DFT results

compound; space group; system; method; net magnetic moment [μB/atom]; measured
Cu2Sb-type MnAlGe; P4/nmm; -2% uniaxial strain along [001]; GGA-PBEsol; 0.6; unstrained MnAlGe (Cu2Sb type, P4/nmm): saturation moment per atom 0.567 μB (spontaneous moment)
Sc5Co4Pt; P4/mmm; -; DFT-LDA; 0.1; -
CsOsF6 (caesium hexafluoroosmate(V)); R-3; -1.5% [1-100] uniaxial strain; r2SCAN0; 0.4; -
RuTiSr2O6; I4/m; at p = 5 GPa; r²SCAN; 0.2; -